formula  space group  system  method  remark  result
tetragonal Co1 Si1 Ta4  I422, no. 97  ε_[110] = -0.8%, uniaxial  HSE06  -  minimum optical phonon frequency ω_min at the Γ point (imaginary modes negative) 83.20 cm⁻¹
Li3Y6Al2In  Immm  -  PBEsol  -  minimum optical phonon frequency ω_min at the Γ point (imaginary modes negative) 55.45 cm⁻¹
monoclinic zirconium molybdate  C2/m, no. 12  -  PET-OMat-S+D3(BJ) (machine-learned potential)  -  minimum optical phonon frequency ω_min at the Γ point (imaginary modes negative) 71.43 cm⁻¹
monoclinic Cd1 S1 Se2 Zn2  Cm, no. 8  -  r2SCAN  -  minimum optical phonon frequency ω_min at the Γ point (imaginary modes negative) 52.99 cm⁻¹; average κL at 300 K 8.123 W/mK; Tr(κL)/3 at 300 K with zero isotopic mass variance 8.335 W/mK
hexagonal Sc1 Zn2  P6/mmm, no. 191  -  PBEsol  -  minimum optical phonon frequency ω_min at the Γ point (imaginary modes negative) 115.3 cm⁻¹
trigonal As6 Ga5 In1  P31m, no. 157  ε_[112̄0] = +1.5%, uniaxial  MACE-MPA-0 (machine-learned potential)  -  minimum optical phonon frequency ω_min at the Γ point (imaginary modes negative) 54.68 cm⁻¹
chalcopyrite copper gallium telluride  I4̄2d, no. 122  ε_[001] = +0.75%, uniaxial  r2SCAN  -  minimum optical phonon frequency ω_min at the Γ point (imaginary modes negative) 59.96 cm⁻¹
cubic Mg1 Pd1 Pt1 Sn1  F4̄3m, no. 216  -  HSEsol  -  minimum optical phonon frequency ω_min at the Γ point (imaginary modes negative) 87.10 cm⁻¹
rhombohedral Hg4 S4 Se1 Zn1  R3m, no. 160  -  MACE-MPA-0 (machine-learned potential)  -  minimum optical phonon frequency ω_min at the Γ point (imaginary modes negative) 20.44 cm⁻¹
orthorhombic Cu2 Ge1 Hg1 S2 Te2  Fmm2, no. 42  +0.8% isotropic strain within the (010) plane  PBEsol  -  minimum optical phonon frequency ω_min at the Γ point (imaginary modes negative) 25.24 cm⁻¹
rhombohedral At2 Cd1  R3̄m, no. 166  under 2 GPa  PET-MAD-S 1.6+D3(BJ) (machine-learned potential)  -  minimum optical phonon frequency ω_min at the Γ point (imaginary modes negative) 46.66 cm⁻¹
W2P3  P-6m2  -  PET-MAD-S 1.6 (machine-learned potential)  -  minimum optical phonon frequency ω_min at the Γ point (imaginary modes negative) 114.6 cm⁻¹
cubic Fe1 In1 Mn2  F4̄3m, no. 216  -  HSE12  not the ground state; doubtful  minimum optical phonon frequency ω_min at the Γ point (imaginary modes negative) 135.0 cm⁻¹
orthorhombic Ga1 Ge2 In1 Sr2 Zn4  Amm2, no. 38  -  PBEsol  -  minimum optical phonon frequency ω_min at the Γ point (imaginary modes negative) 54.84 cm⁻¹
Ga5N2As3  R3m  -  r2SCAN  -  minimum optical phonon frequency ω_min at the Γ point (imaginary modes negative) 48.77 cm⁻¹
orthorhombic Ag2 K1  Imma, no. 74  -  HISS  -  minimum optical phonon frequency ω_min at the Γ point (imaginary modes negative) 42.49 cm⁻¹
orthorhombic barium molybdate  Cmcm, no. 63  -  r2SCAN  -  minimum optical phonon frequency ω_min at the Γ point (imaginary modes negative) 22.17 cm⁻¹
orthorhombic Be1 Cd1 Se4 Zn2  Pmm2, no. 25  -  r2SCAN  -  minimum optical phonon frequency ω_min at the Γ point (imaginary modes negative) 45.94 cm⁻¹; average κL at 300 K 7.865 W/mK; Tr(κL)/3 at 300 K with zero isotopic mass variance 8.152 W/mK
ScVO4  Cmcm  -  r2SCAN  -  minimum optical phonon frequency ω_min at the Γ point (imaginary modes negative) 141.7 cm⁻¹; direction-averaged optical dielectric constant 4.125; static refractive index n(0) averaged over directions 2.031
cubic Cd1 Rh1 Ru1 Sn1  F4̄3m, no. 216  -  PBEsol  -  minimum optical phonon frequency ω_min at the Γ point (imaginary modes negative) 157.1 cm⁻¹
tetragonal Ti1 W4  I4/m, no. 87  -  MACE-MPA-0 (machine-learned potential)  -  minimum optical phonon frequency ω_min at the Γ point (imaginary modes negative) 146.6 cm⁻¹
rhombohedral La1 S2 Sc1  R3m, no. 160  -  PBEsol  -  minimum optical phonon frequency ω_min at the Γ point (imaginary modes negative) 138.5 cm⁻¹; basal-plane resistivity due to electron-phonon scattering at 300 K 19.95 micro-ohm cm; phonon-limited electrical resistivity ρc at 300 K 44.61 micro-ohm cm; electron-phonon coupling strength λ 0.154; conduction-electron mean free path at 300 K 13.05 nm
orthorhombic Mo1 Nb2 Sc1  Immm, no. 71  -  PET-MAD-S 1.6 (machine-learned potential)  -  minimum optical phonon frequency ω_min at the Γ point (imaginary modes negative) 146.4 cm⁻¹
orthorhombic P5 Ta3  Cmcm, no. 63  -1.5% isotropic strain within the (010) plane  r2SCAN  -  minimum optical phonon frequency ω_min at the Γ point (imaginary modes negative) 36.37 cm⁻¹
monoclinic Hf1 O4 Zn2  C2/m, no. 12  +1% (010) biaxial strain, out-of-plane dimension fixed  MACE-MPA-0+D3(BJ) (machine-learned potential)  -  minimum optical phonon frequency ω_min at the Γ point (imaginary modes negative) 86.02 cm⁻¹
monoclinic Ag2 I4 In1 Na1  P2/m, no. 10  -  PET-MAD-S 1.6 (machine-learned potential)  -  minimum optical phonon frequency ω_min at the Γ point (imaginary modes negative) 11.14 cm⁻¹
orthorhombic tungsten dichloride dioxide  Cmcm, no. 63  -  LDA  -  minimum optical phonon frequency ω_min at the Γ point (imaginary modes negative) 28.99 cm⁻¹
rhombohedral Al6 As1 B1 P6  R3m, no. 160  -  PBEsol  -  minimum optical phonon frequency ω_min at the Γ point (imaginary modes negative) 49.36 cm⁻¹
cubic Fe1 Ga1 Ge1  F4̄3m, no. 216  -  r2SCAN  -  minimum optical phonon frequency ω_min at the Γ point (imaginary modes negative) 183.6 cm⁻¹
orthorhombic Ba1 Cd1 P2 Sr1  Cmc2₁, no. 36  -  HSE06  -  minimum optical phonon frequency ω_min at the Γ point (imaginary modes negative) 66.84 cm⁻¹
trigonal Al1 Ga2 P2 Sb1  P3m1, no. 156  under 1.5 GPa  PBEsol  -  minimum optical phonon frequency ω_min at the Γ point (imaginary modes negative) 48.14 cm⁻¹; average κL at 300 K 19.02 W/mK; phonon thermal conductivity perpendicular to the c-axis at 300 K 22.32 W/mK; lattice thermal conductivity parallel to c (300 K) 12.44 W/mK; Tr(κL)/3 at 300 K with zero isotopic mass variance 19.36 W/mK
monoclinic Mo1 S6 W2  Cm, no. 8  +2.4% isotropic strain within the (001) plane  rVV10  -  minimum optical phonon frequency ω_min at the Γ point (imaginary modes negative) 104.8 cm⁻¹